First-principles data

1. Cd2PtO4 (Pbam): r2SCAN meta-GGA valence-band separation E_v1 − E_v2 0.25 eV
2. Sr2TaMoO6 (P21/c): r2SCAN+U single-crystal elastic constant C46 4.3 GPa
3. InGaSn (Fmmm): r2SCAN meta-GGA D(E_F) with spin-orbit interaction 0.42 per eV per atom
4. ZnInF5 (C2/c): r2SCAN meta-GGA modulus of elasticity in shear 34.5 GPa, Young's modulus 92.8 GPa, Poisson's ratio (μ) 0.35, ρ 4.84 g/cm3, incompressibility K 99.3 GPa, A^U 2.7
5. CaNbIr (P4/nmm): r2SCAN meta-GGA real part of the dielectric constant at a wavelength of 633 nm 7.3, imaginary permittivity ε″ at 633 nm 13
6. Nb4Ir5Sb5 (I-4): r2SCAN meta-GGA distance to the convex hull 0.0 meV/atom, cohesive energy 5.91 eV/atom, ρ 10.93 g/cm3, ΔE_f with SOC -0.605 eV/atom
7. LaPd2Au (Pmma): r2SCAN meta-GGA unscreened free-electron (Drude) plasma energy 3.28 eV, minimum Drude plasma frequency over polarization directions 3.21 eV, lowest-energy plasmon 9.89 eV, −ε_1/ε_2 at 633 nm 0.06, solar absorptance α_s (opaque) 44 %, T_lum (film thickness 10 nm) 27 %
8. C6H20N4Si (P-1): HSE06 hybrid DFT calculated E_g 5.13 eV
9. La2RhGa3 (Fmmm): r2SCAN meta-GGA n(Ga 4s) per atom summed over filled states 1.1, normalized first moment of the occupied Ga 4s projected density of states about E_F -6.41 eV, n(Ga 4p) per atom summed over filled states 2.1, normalized first moment of the occupied Ga 4p projected density of states about E_F -2.18 eV
10. Ni2Pd (Pnma): r2SCAN meta-GGA avg. Bader charge (Ni) 0.15 e, avg. Bader charge (Pd) -0.31 e
11. Rb3Ce2NpS6 (C2/m): HSE06 hybrid DFT calculated E_g 2.07 eV
12. C4H6O2S2 (P-1): r2SCAN+rVV10 shifted to the HSE06 gap refractive index (589 nm, 31° from c) 1.74, refractive index n at 31° from [100] (λ = 589 nm) 1.81, refractive index n at 47° from [010] (λ = 589 nm) 1.96